DFT results

According to rSCAN, LiCd2GaTe4 (space group I-42m) (remark: doubtful: it includes the strain energy of another functional's geometry) has a formation energy per atom of -0.65 eV/atom.

According to HSE06, TiTa2Mo (space group #216) has a formation energy per atom of 0.04 eV/atom.

At the LDA level, SrGeS2 (space group #6) shows a formation energy per atom of -1.35 eV/atom.

At the r2SCAN level, Nb4Rh4Bi3Sb (space group P-43m) shows a formation energy per atom of -0.21 eV/atom.

At the MS1 level, Sc2InAl2N5 (space group #107) shows a formation energy per atom of -1.08 eV/atom.

At the HSE06 level, CuInNO (space group #26) shows a formation energy per atom of -0.09 eV/atom.

At the LDA level, Mg4CdZnO6 (space group P-3m1) (remark: doubtful: it includes the strain energy of another functional's geometry) shows a formation energy per atom of -2.49 eV/atom.

According to WC, TaZnAl2 (space group #119) has a formation energy per atom of -0.20 eV/atom.